Computed values

Ca4Ni (No. 72)
functional: r²SCAN
bulk resistivity times mean free path along the axis where the product is largest: 28.3 ×10⁻¹⁶ Ω m²
transport spin polarisation: 5 %